formula, symmetry, case, functional, remark, ΔH relative to the zinc blende (B3) phase [meV atom⁻¹]
wurtzite MnTe, No. 186, pressurized to 3 GPa, r²SCAN, doubtful: it includes the strain energy of another functional's geometry, -0.610
wurtzite SiGe, -, pressurized to 4 GPa, r²SCAN, -, 13.52